First-principles data

MgCd2P2 in P-3m1 by r²SCAN -> magnetic moment 0.00 μB/atom
ZnBa2TeO6 in Fm-3m by HSE -> magnetic moment 0.00 μB/atom
ReNa2P2 in Ibam by r²SCAN+rVV10 -> magnetic moment 0.00 μB/atom
KNaI2O6 in Pc by r²SCAN -> magnetic moment 0.00 μB/atom
Sc3CaN4 in Pm-3m by r²SCAN (remark: the magnetic order is undecided) -> magnetic moment 0.06 μB/atom
AuSiP in R3m by r²SCAN+rVV10 -> magnetic moment 0.00 μB/atom
Al2RhLi in Fm-3m by r²SCAN -> magnetic moment 0.00 μB/atom
TiW in Fd-3m by r²SCAN -> magnetic moment 0.42 μB/atom
CsCl-type LiHg in Pm-3m by r²SCAN+rVV10 -> magnetic moment 0.00 μB/atom
AgMgInTe3 in Cm by r²SCAN+rVV10 -> magnetic moment 0.00 μB/atom
RbNbO3 in P4mm by r²SCAN+rVV10 -> magnetic moment 0.00 μB/atom
Ba2ThMn2As4 in R-3m by r²SCAN -> magnetic moment 0.00 μB/atom